Simulation summary

compound  space group  theory  result
Ti2RuFe2IrZnGa  I212121  MACE-MPA-0 (machine-learned potential)  VRH shear modulus G 85.34 GPa; polycrystalline Young's modulus (Hill) 221.8 GPa; highest zone-center phonon frequency of the computed cell 241.2 1/cm; excess enthalpy over a mechanical mixture of P-4m2 Ti<sub>2</sub>RuFe<sub>2</sub>IrGa<sub>2</sub> and P-4m2 Ti<sub>2</sub>RuFe<sub>2</sub>IrZn<sub>2</sub> -1.055 meV per atom; polycrystalline Poisson's ratio ν (Hill average) 0.300; polycrystalline longitudinal sound velocity 5.541 km s⁻¹
Cu2CoRhAl7  C2  PET-OMat-S (machine-learned potential)  VRH shear modulus G 56.89 GPa; polycrystalline Young's modulus (Hill) 146.6 GPa; highest zone-center phonon frequency of the computed cell 400.1 1/cm; excess enthalpy over a mechanical mixture of C2/m Cu<sub>2</sub>Co<sub>2</sub>Al<sub>7</sub> and C2/m Cu<sub>2</sub>Rh<sub>2</sub>Al<sub>7</sub> 4.027 meV per atom; polycrystalline Poisson's ratio ν (Hill average) 0.288; polycrystalline longitudinal sound velocity 6.119 km s⁻¹
triclinic Ga2 Hg1 Se2 Te2  P1  PBEsol  VRH shear modulus G 18.20 GPa; polycrystalline Young's modulus (Hill) 46.12 GPa; polycrystalline Poisson's ratio ν (Hill average) 0.267; polycrystalline longitudinal sound velocity 3.019 km s⁻¹; polycrystalline transverse sound velocity 1.703 km s⁻¹; Debye temperature (elastic) 184.7 K
orthorhombic Ca1 P1 Pd1  Pmc2<sub>1</sub>  r2SCAN  VRH shear modulus G 44.97 GPa; polycrystalline Young's modulus (Hill) 115.4 GPa; polycrystalline Poisson's ratio ν (Hill average) 0.283; polycrystalline longitudinal sound velocity 5.476 km s⁻¹; polycrystalline transverse sound velocity 3.011 km s⁻¹; Debye temperature (elastic) 369.3 K
cubic As1 Au1 Bi1  P2<sub>1</sub>3  PET-MAD-S 1.6 (machine-learned potential)  VRH shear modulus G 22.21 GPa; polycrystalline Young's modulus (Hill) 60.74 GPa; C11 108.4 GPa; C12 60.08 GPa; C44 21.01 GPa; polycrystalline Poisson's ratio ν (Hill average) 0.367
tetragonal Co1 Nb1 Si1  P4/nmm  MACE-MPA-0 (machine-learned potential)  VRH shear modulus G 103.7 GPa; polycrystalline Young's modulus (Hill) 264.8 GPa; C11 308.7 GPa; C12 143.0 GPa; C13 150.1 GPa; C33 278.0 GPa
TaMnCoGa  F-43m  MACE-MPA-0 (machine-learned potential)  VRH shear modulus G 88.62 GPa; polycrystalline Young's modulus (Hill) 232.4 GPa; C11 270.6 GPa; C12 172.6 GPa; C44 131.8 GPa; polycrystalline Poisson's ratio ν (Hill average) 0.311
triclinic Ni1 Pd8 Pt3  P1  SevenNet-l3i5 (machine-learned potential)  VRH shear modulus G 51.90 GPa; polycrystalline Young's modulus (Hill) 142.1 GPa; highest zone-center phonon frequency of the computed cell 190.3 1/cm; polycrystalline Poisson's ratio ν (Hill average) 0.369; polycrystalline longitudinal sound velocity 4.287 km s⁻¹; polycrystalline transverse sound velocity 1.953 km s⁻¹
triclinic Lu3 S8 Sm1  P1  SevenNet-0 (machine-learned potential)  VRH shear modulus G 32.99 GPa; polycrystalline Young's modulus (Hill) 87.44 GPa; highest zone-center phonon frequency of the computed cell 404.9 1/cm; excess enthalpy over a mechanical mixture of P21/c LuS<sub>2</sub> and P21/c SmS<sub>2</sub> 5.006 meV per atom; polycrystalline Poisson's ratio ν (Hill average) 0.326; polycrystalline longitudinal sound velocity 4.417 km s⁻¹
monoclinic Al2 Ga1 In3 P6  Cm  PBEsol  VRH shear modulus G 38.79 GPa; polycrystalline Young's modulus (Hill) 99.41 GPa; highest zone-center phonon frequency of the computed cell 422.8 1/cm; excess enthalpy over a mechanical mixture of Cm InGaP<sub>2</sub> and Cm InAlP<sub>2</sub> 0.600 meV per atom; polycrystalline Poisson's ratio ν (Hill average) 0.281; empirical Vickers hardness estimate 5.857 GPa
triclinic S1 Sb1 Te1  P-1  PBEsol  VRH shear modulus G 12.15 GPa; polycrystalline Young's modulus (Hill) 31.07 GPa; polycrystalline Poisson's ratio ν (Hill average) 0.279; polycrystalline longitudinal sound velocity 2.665 km s⁻¹; polycrystalline transverse sound velocity 1.475 km s⁻¹; Debye temperature (elastic) 161.3 K
Ca2V2O7  C2/m  MACE-MPA-0 (machine-learned potential)  VRH shear modulus G 28.66 GPa; polycrystalline Young's modulus (Hill) 75.88 GPa; polycrystalline Poisson's ratio ν (Hill average) 0.324; polycrystalline longitudinal sound velocity 6.191 km s⁻¹; polycrystalline transverse sound velocity 3.159 km s⁻¹; Debye temperature (elastic) 423.1 K
tetragonal Cd1 Hg2 Se5 Zn2  I-4m2  PET-OMat-S (machine-learned potential)  VRH shear modulus G 18.64 GPa; polycrystalline Young's modulus (Hill) 49.41 GPa; C11 76.39 GPa; C12 24.36 GPa; C13 40.00 GPa; C33 63.11 GPa
tetragonal Au2 C1 N1 Rh2 Sr4  I4/mmm  PET-OMat-S (machine-learned potential)  VRH shear modulus G 31.46 GPa; polycrystalline Young's modulus (Hill) 81.04 GPa; highest zone-center phonon frequency of the computed cell 814.8 1/cm; excess enthalpy over a mechanical mixture of P4/mmm Sr<sub>2</sub>RhAuN and P4/mmm Sr<sub>2</sub>RhAuC -24.50 meV per atom; polycrystalline Poisson's ratio ν (Hill average) 0.288; polycrystalline longitudinal sound velocity 3.859 km s⁻¹
monoclinic Ag2 In2 Se1 Te3  C2  PBEsol  VRH shear modulus G 14.37 GPa; polycrystalline Young's modulus (Hill) 39.09 GPa; highest zone-center phonon frequency of the computed cell 188.7 1/cm; polycrystalline Poisson's ratio ν (Hill average) 0.360; polycrystalline longitudinal sound velocity 3.314 km s⁻¹; polycrystalline transverse sound velocity 1.551 km s⁻¹
orthorhombic Ag1 Sc1 Se4 Ti1  Imma  PET-OMAD-S (machine-learned potential)  VRH shear modulus G 20.21 GPa; polycrystalline Young's modulus (Hill) 55.06 GPa; highest zone-center phonon frequency of the computed cell 288.5 1/cm; polycrystalline Poisson's ratio ν (Hill average) 0.362; polycrystalline longitudinal sound velocity 4.187 km s⁻¹; polycrystalline transverse sound velocity 1.947 km s⁻¹